Calculations on the recoil ejection of ZnCl from the surface of Cl-modified a-InGaZnO₄ (O → 2 Cl, 0.9 per nm²), initially bare (kick along the outward normal to the group ZnCl as a whole with ligands that it shared with its neighbours, which has 2 Zn-O, 1 Zn-Cl and 1 Cl-Zn bonds to the surface and whose Zn lies 1.37 Å below the highest atom, 1.16 nm² cell at 0 K, one trajectory after a recoil of 12.04 eV) with r2SCAN molecular dynamics (remark: a learned potential made the glass) yield a height gain of the ZnCl after 10.55 fs of 0.500 Å, a height gain of the ZnCl after 22.09 fs of 1.02 Å, a height gain of the ZnCl after 34.09 fs of 1.54 Å, a height gain of the ZnCl after 47.01 fs of 2.05 Å, a height gain of the ZnCl after 61.13 fs of 2.56 Å and a height gain of the ZnCl after 75.32 fs of 3.03 Å.

Calculations on a Cl atom (in ClMoO2; bonded to Mo) of reacted MoO2Cl2 (split into ClMoO2 (on Si) and Cl (on Si)) on pristine p(2×2)-reconstructed Si(100) with buckled dimers (coverage 0.85 per nm²) with r2SCAN on r2SCAN+rVV10 geometries (remark: other products may be lower) yield an initial-state Bader charge of Cl (no core hole) of -0.52 e, a final-state Bader charge of Cl, including the core-hole charge of 0.09 e and a core-hole-induced increase in the adsorbate's Bader electron count (overestimates CT) of 0.43.

With DD-r2SCAN, we obtain for Sc_Al–Si_Al in wurtzite AlN (space group #186) (in its lowest form at each charge) (remark: not checked against measurements) an ε(−1/0) − E_v of 5.96 eV, a pressure coefficient of ε(0/-1) − E_V of 19 meV/GPa and a d[E_C − ε(0/-1)]/dP of 25 meV/GPa.

Calculations on the reaction MoH2Cp2* → MoH2(Cp)* + (Cp)* on Si-terminated tetragonal MoSi2(112) precovered with 6.1 Cl per nm² (1.65 nm² cell) with r2SCAN+rVV10//rev-vdW-DF2 (remark: the same calculation in rev-vdW-DF2 missed its lab check on clean surfaces' barriers; the surface itself rearranges; includes a transfer of charge that depends on the cell, and is probably overstated; the layer rearranges into a higher form than its reference, and a lower one may exist; the search may have missed a lower arrangement of the layer; may include a further rebuilding of the surface; DFT didn't follow the whole path) yield an activation energy from the adsorbed reactant of 2.78 eV.